Calculated properties

Task: estimate the a collision-limit estimate on PBE0-D3(BJ) result for the gas-phase reaction RuF3 → RuF2 + F (remark: not checked against measurements; spin-orbit coupling is treated only roughly).
Answer: maximum possible log10 k∞ at 200 °C, k∞ in s⁻¹ -18.7, maximum possible log10 k∞ at 300 °C, k∞ in s⁻¹ -12.7 and maximum possible log10 k∞ at 400 °C, k∞ in s⁻¹ -8.5

Q: What does a collision-limit estimate on r2SCAN-D4//PBE0-D3(BJ) give for the gas-phase reaction Si(NSi2H6)(OMe)3 → Si(OMe)3 + NSi2H6 (NSi2H6: disilylamido) (remark: not checked against measurements)?
A: The maximum possible log10 k∞ at 200 °C, k∞ in s⁻¹ is -32.2, the maximum possible log10 k∞ at 300 °C, k∞ in s⁻¹ is -23.1 and the maximum possible log10 k∞ at 400 °C, k∞ in s⁻¹ is -16.6.

Task: estimate the a collision-limit estimate on ωB97M-V//PBE0-D3(BJ) result for the gas-phase reaction AsMe2(OiPr) → AsMe2 + OiPr (remark: not checked against measurements).
Answer: maximum possible log10 k∞ at 200 °C, k∞ in s⁻¹ -14.0, maximum possible log10 k∞ at 300 °C, k∞ in s⁻¹ -8.2 and maximum possible log10 k∞ at 400 °C, k∞ in s⁻¹ -4.1

Q: What does a collision-limit estimate on ωB97M(2)//PBE0-D3(BJ) give for the gas-phase reaction NiCl2(tmeda) → NiCl(tmeda) + Cl (tmeda: tetramethylethylenediamine) (remark: not checked against measurements; far from the other functionals)?
A: The maximum possible log10 k∞ at 200 °C, k∞ in s⁻¹ is -17.4, the maximum possible log10 k∞ at 300 °C, k∞ in s⁻¹ is -11.4 and the maximum possible log10 k∞ at 400 °C, k∞ in s⁻¹ is -7.2.

Task: estimate the a collision-limit estimate on ωB97M(2)//PBE0-D3(BJ) result for the gas-phase reaction SnH → Sn + H (remark: not checked against measurements; spin-orbit coupling is treated only roughly).
Answer: maximum possible log10 k∞ at 200 °C, k∞ in s⁻¹ -11.5, maximum possible log10 k∞ at 300 °C, k∞ in s⁻¹ -7.0 and maximum possible log10 k∞ at 400 °C, k∞ in s⁻¹ -3.8

Task: estimate the a collision-limit estimate on ωB97M-V//PBE0-D3(BJ) result for the gas-phase reaction Si(NMe2)3(OSiMe3) → Si(NMe2)3 + OSiMe3 (remark: not checked against measurements).
Answer: maximum possible log10 k∞ at 200 °C, k∞ in s⁻¹ -44.6, maximum possible log10 k∞ at 300 °C, k∞ in s⁻¹ -33.1 and maximum possible log10 k∞ at 400 °C, k∞ in s⁻¹ -25.1

Q: What does a collision-limit estimate on ωB97M-V//PBE0-D3(BJ) give for the gas-phase reaction BH2(OSiMe3) → BH2 + OSiMe3 (remark: not checked against measurements)?
A: The maximum possible log10 k∞ at 200 °C, k∞ in s⁻¹ is -52.1, the maximum possible log10 k∞ at 300 °C, k∞ in s⁻¹ is -39.7 and the maximum possible log10 k∞ at 400 °C, k∞ in s⁻¹ is -31.1.

Task: estimate the a collision-limit estimate on PBE0-D3(BJ) result for the gas-phase reaction BMe2Ph → BMe2 + Ph (remark: not checked against measurements).
Answer: maximum possible log10 k∞ at 200 °C, k∞ in s⁻¹ -32.2, maximum possible log10 k∞ at 300 °C, k∞ in s⁻¹ -23.1 and maximum possible log10 k∞ at 400 °C, k∞ in s⁻¹ -16.7

Task: estimate the a collision-limit estimate on ωB97M-V//PBE0-D3(BJ) result for the gas-phase reaction CH3Cl → CH2Cl + H (remark: not checked against measurements).
Answer: maximum possible log10 k∞ at 200 °C, k∞ in s⁻¹ -28.4, maximum possible log10 k∞ at 300 °C, k∞ in s⁻¹ -20.4 and maximum possible log10 k∞ at 400 °C, k∞ in s⁻¹ -14.7

Task: estimate the a collision-limit estimate on ωB97M-V//PBE0-D3(BJ) result for the gas-phase reaction WCl(OiPr)5 → W(OiPr)5 + Cl (remark: not checked against measurements).
Answer: maximum possible log10 k∞ at 200 °C, k∞ in s⁻¹ -18.5, maximum possible log10 k∞ at 300 °C, k∞ in s⁻¹ -12.2 and maximum possible log10 k∞ at 400 °C, k∞ in s⁻¹ -7.8

Task: estimate the a collision-limit estimate on ωB97M-V//PBE0-D3(BJ) result for the gas-phase reaction InCl2Br → InClBr + Cl (remark: not checked against measurements).
Answer: maximum possible log10 k∞ at 200 °C, k∞ in s⁻¹ -22.6, maximum possible log10 k∞ at 300 °C, k∞ in s⁻¹ -15.7 and maximum possible log10 k∞ at 400 °C, k∞ in s⁻¹ -10.8

Task: estimate the a collision-limit estimate on CCSD(T)//PBE0-D3(BJ) result for the gas-phase reaction B(iPr)3 → B(iPr)2 + iPr (remark: not checked against measurements).
Answer: maximum possible log10 k∞ at 200 °C, k∞ in s⁻¹ -23.1, maximum possible log10 k∞ at 300 °C, k∞ in s⁻¹ -15.4 and maximum possible log10 k∞ at 400 °C, k∞ in s⁻¹ -9.9

Task: estimate the a collision-limit estimate on r2SCAN-D4//PBE0-D3(BJ) result for the gas-phase reaction AgCl(N2) → AgCl + N2 (remark: not checked against measurements).
Answer: maximum possible log10 k∞ at 200 °C, k∞ in s⁻¹ 9.3, maximum possible log10 k∞ at 300 °C, k∞ in s⁻¹ 10.6 and maximum possible log10 k∞ at 400 °C, k∞ in s⁻¹ 11.5

Q: What does a collision-limit estimate on PBE0-D3(BJ) give for the gas-phase reaction [BH2Me]2 → 2 BH2Me (remark: not checked against measurements)?
A: The maximum possible log10 k∞ at 200 °C, k∞ in s⁻¹ is 2.4, the maximum possible log10 k∞ at 300 °C, k∞ in s⁻¹ is 5.4 and the maximum possible log10 k∞ at 400 °C, k∞ in s⁻¹ is 7.4.

Task: estimate the a collision-limit estimate on PBE0-D3(BJ) result for the gas-phase reaction SiCl3(O2CH) → SiCl3 + O2CH (remark: not checked against measurements).
Answer: maximum possible log10 k∞ at 200 °C, k∞ in s⁻¹ -30.6, maximum possible log10 k∞ at 300 °C, k∞ in s⁻¹ -21.9 and maximum possible log10 k∞ at 400 °C, k∞ in s⁻¹ -15.8

Task: estimate the a collision-limit estimate on CCSD(T)//PBE0-D3(BJ) result for the gas-phase reaction MoCl5(NHMe) → MoCl5 + NHMe (remark: not checked against measurements).
Answer: maximum possible log10 k∞ at 200 °C, k∞ in s⁻¹ 1.0, maximum possible log10 k∞ at 300 °C, k∞ in s⁻¹ 4.1 and maximum possible log10 k∞ at 400 °C, k∞ in s⁻¹ 6.3

Q: What does a collision-limit estimate on r2SCAN-D4//PBE0-D3(BJ) give for the gas-phase reaction PH2Cl → PH2 + Cl (remark: not checked against measurements)?
A: The maximum possible log10 k∞ at 200 °C, k∞ in s⁻¹ is -19.0, the maximum possible log10 k∞ at 300 °C, k∞ in s⁻¹ is -12.8 and the maximum possible log10 k∞ at 400 °C, k∞ in s⁻¹ is -8.5.

Task: estimate the a collision-limit estimate on ωB97M-V//PBE0-D3(BJ) result for the gas-phase reaction NbF4(NMe2) → NbF4 + NMe2 (remark: not checked against measurements).
Answer: maximum possible log10 k∞ at 200 °C, k∞ in s⁻¹ -12.6, maximum possible log10 k∞ at 300 °C, k∞ in s⁻¹ -7.1 and maximum possible log10 k∞ at 400 °C, k∞ in s⁻¹ -3.2

Q: What does a collision-limit estimate on ωB97M-V//PBE0-D3(BJ) give for the gas-phase reaction [ZnH(vinyl)]2 → 2 ZnH(vinyl) (remark: not checked against measurements; at the collision or kT/h limit)?
A: The maximum possible log10 k∞ at 200 °C, k∞ in s⁻¹ is 13.0.

Q: What does a collision-limit estimate on PBE0-D3(BJ) give for the gas-phase reaction MoCl3(NMe2)2 → MoCl3(NMe2) + NMe2 (remark: not checked against measurements)?
A: The maximum possible log10 k∞ at 200 °C, k∞ in s⁻¹ is -0.3, the maximum possible log10 k∞ at 300 °C, k∞ in s⁻¹ is 3.1 and the maximum possible log10 k∞ at 400 °C, k∞ in s⁻¹ is 5.5.

Task: estimate the a collision-limit estimate on PBE0-D3(BJ) result for the gas-phase reaction ZnCl(OSiH3) → ZnCl + OSiH3 (remark: not checked against measurements).
Answer: maximum possible log10 k∞ at 200 °C, k∞ in s⁻¹ -26.9, maximum possible log10 k∞ at 300 °C, k∞ in s⁻¹ -19.1 and maximum possible log10 k∞ at 400 °C, k∞ in s⁻¹ -13.6

Q: What does a collision-limit estimate on PBE0-D3(BJ) give for the gas-phase reaction GaMe2(OSiH3) → GaMe2 + OSiH3 (remark: not checked against measurements)?
A: The maximum possible log10 k∞ at 200 °C, k∞ in s⁻¹ is -32.4, the maximum possible log10 k∞ at 300 °C, k∞ in s⁻¹ is -23.5 and the maximum possible log10 k∞ at 400 °C, k∞ in s⁻¹ is -17.3.

Task: estimate the a collision-limit estimate on r2SCAN-D4//PBE0-D3(BJ) result for the gas-phase reaction ReCp(CO)2(NCMe) → ReCp(CO)(NCMe) + CO (NCMe: acetonitrile) (remark: not checked against measurements; a ground state's spin is unsure).
Answer: maximum possible log10 k∞ at 200 °C, k∞ in s⁻¹ -15.0, maximum possible log10 k∞ at 300 °C, k∞ in s⁻¹ -9.2 and maximum possible log10 k∞ at 400 °C, k∞ in s⁻¹ -5.2

Task: estimate the a collision-limit estimate on ωB97M(2)//PBE0-D3(BJ) result for the gas-phase reaction HfCl3(NHtBu) → HfCl3 + NHtBu (remark: not checked against measurements).
Answer: maximum possible log10 k∞ at 200 °C, k∞ in s⁻¹ -29.0, maximum possible log10 k∞ at 300 °C, k∞ in s⁻¹ -20.5 and maximum possible log10 k∞ at 400 °C, k∞ in s⁻¹ -14.5